{"compound": "LiRhAl2(331) surface", "space_group": "Fm-3m, no. 225", "method": "r2SCAN+rVV10", "work function [eV]": 3.99}
{"compound": "TaAu2(110) surface", "space_group": "I4/mmm, no. 139", "method": "r2SCAN", "work function [eV]": 4.86}
{"compound": "Ta3NbSi2(130) surface", "space_group": "Fmm2, no. 42", "method": "r2SCAN", "work function [eV]": 4.27}
{"compound": "LiSn2Te3", "space_group": "Immm", "system": "(101) surface", "method": "r2SCAN+rVV10", "work function [eV]": 4.80}
{"compound": "Pd5Tl3(031) surface", "space_group": "Pmma, no. 51", "method": "r2SCAN", "work function [eV]": 4.17}
{"compound": "AgHgCdTe3", "space_group": "C2/m", "system": "(001) surface", "method": "r2SCAN+rVV10", "work function [eV]": 6.20}
{"compound": "Mn2C(110) surface", "space_group": "Pbcn, no. 60", "method": "r2SCAN", "work function [eV]": 3.47}
{"compound": "NbPtAl(211) surface", "space_group": "Imma, no. 74", "method": "r2SCAN", "work function [eV]": 4.56}
{"compound": "Zr3Pt2CuIn2Sb(010) surface", "space_group": "Amm2, no. 38", "method": "r2SCAN", "work function [eV]": 4.05}
{"compound": "Ti3SbN(310) surface", "space_group": "Pm-3m, no. 221", "method": "r2SCAN", "work function [eV]": 3.52}
{"compound": "CdSn2As2(01-15) surface", "space_group": "R-3m, no. 166", "method": "r2SCAN+rVV10", "work function [eV]": 4.24}
{"compound": "ScNbN2(10-13) surface", "space_group": "P6_3/mmc, no. 194", "method": "PBEsol", "work function [eV]": 3.06}
{"compound": "Lu21In6HfN28(01-12) surface", "space_group": "R-3, no. 148", "method": "r2SCAN", "work function [eV]": 3.08}
{"compound": "KAc2Te3(10-10) surface", "space_group": "P6_3/mmc, no. 194", "method": "r2SCAN+rVV10", "work function [eV]": 2.50}
{"compound": "RuNbO4(010) surface", "space_group": "P2_1/c, no. 14", "method": "r2SCAN", "work function [eV]": 5.71}
{"compound": "SrCa2Ni3Ir3(001) surface", "space_group": "C2, no. 5", "method": "r2SCAN", "work function [eV]": 2.27}